Computed values

[DFT-PBEsol] orthorhombic TiNbZn (Imm2), keeping the TiNbAl lattice: electron-phonon resistivity at 300 K = 31.0 micro-ohm cm